{"compound": "MnFePd", "space_group": "P3m1", "method": "GGA-PBEsol", "remark": "not the ground state", "net magnetic moment [μB per atom]": 2.17}
{"compound": "rhombohedral GdYPt2Sn2", "space_group": "R3m, No. 160", "method": "LAK", "net magnetic moment [μB per atom]": 1.37}
{"compound": "orthorhombic Li5FeF8", "space_group": "Cmmm, No. 65", "method": "PBE+U", "net magnetic moment [μB per atom]": 0.36}
{"compound": "trigonal CaMn2Sb2", "space_group": "P-3m1, No. 164", "system": "at 4 GPa", "method": "GGA-PBEsol", "net magnetic moment [μB per atom]": 0.00}
{"compound": "Mn4CoVO8", "space_group": "P-1", "method": "PBE+U", "net magnetic moment [μB per atom]": 0.57}
{"compound": "rhombohedral MnWF6", "space_group": "R-3, No. 148", "system": "+0.8% biaxial strain in the (0001) plane", "method": "GGA-PBE", "net magnetic moment [μB per atom]": 0.38}
{"compound": "orthorhombic sodium iron trifluoride (NaFeF3)", "space_group": "Cmcm, No. 63", "system": "spins alternating (110) planes", "method": "PBE0", "net magnetic moment [μB per atom]": 0.00}
{"compound": "cubic cerium hexaboride (CeB6)", "space_group": "Pm-3m, No. 221", "method": "DFT-LDA", "net magnetic moment [μB per atom]": 0.19}
{"compound": "monoclinic Cs2Fe2Cl3I3", "space_group": "Cm, No. 8", "method": "GGA-PBE", "net magnetic moment [μB per atom]": 0.80}
{"compound": "cubic SrCaFeNbO6", "space_group": "F-43m, No. 216", "method": "GGA-PBE", "remark": "doubtful", "net magnetic moment [μB per atom]": 0.27}
{"compound": "Y4TiMn3O14", "space_group": "R-3m", "method": "r²SCAN", "net magnetic moment [μB per atom]": 0.41}
{"compound": "monoclinic Fe2InP", "space_group": "P2_1, No. 4", "system": "-2.4% biaxial strain in the (100) plane", "method": "GGA-PBEsol", "net magnetic moment [μB per atom]": 0.54}
{"compound": "rhombohedral CuCrNI", "space_group": "R3m, No. 160", "system": "at 1 GPa", "method": "rev-vdW-DF2", "remark": "not the ground state", "net magnetic moment [μB per atom]": 0.80}
{"compound": "tetragonal CrZn3Tl2Se4", "space_group": "P-4m2, No. 115", "method": "rev-vdW-DF2", "net magnetic moment [μB per atom]": 0.41}
{"compound": "tetragonal Sc4MnSi3", "space_group": "I4/mcm, No. 140", "method": "GGA-PBE", "net magnetic moment [μB per atom]": 0.23}
{"compound": "VSn2NbSe8", "space_group": "P2/m", "system": "on the lattice of VSn2NbS8", "method": "DFT-LDA", "net magnetic moment [μB per atom]": 0.09}
{"compound": "Na4NiFe2O6", "space_group": "C2/m", "method": "PBE+U", "net magnetic moment [μB per atom]": 0.00}
{"compound": "FeNbSe4", "space_group": "P2/m", "method": "rev-vdW-DF2", "net magnetic moment [μB per atom]": 0.13}
{"compound": "orthorhombic VMnB2", "space_group": "Amm2, No. 38", "method": "GGA-PBE", "net magnetic moment [μB per atom]": 0.39}
{"compound": "tetragonal Fe2IrPd", "space_group": "P4/mmm, No. 123", "system": "+1.6% biaxial strain in the (001) plane", "method": "r²SCAN", "net magnetic moment [μB per atom]": 0.00}
{"compound": "NaRu3Si2", "space_group": "P6/mmm", "method": "GGA-PBE", "net magnetic moment [μB per atom]": 0.26}
{"compound": "L10 PdMn", "space_group": "P4/mmm", "method": "GGA-PBE", "remark": "not the ground state", "net magnetic moment [μB per atom]": 2.22}
{"compound": "tetragonal MnCo4Ni3", "space_group": "P-4m2, No. 115", "system": "+1.6% biaxial strain in the (100) plane, other dimensions held", "method": "GGA-PBEsol", "net magnetic moment [μB per atom]": 1.40}
{"compound": "orthorhombic VNbO4", "space_group": "Cmmm, No. 65", "system": "+1% biaxial strain in the (010) plane", "method": "GGA-PBEsol", "net magnetic moment [μB per atom]": 0.31}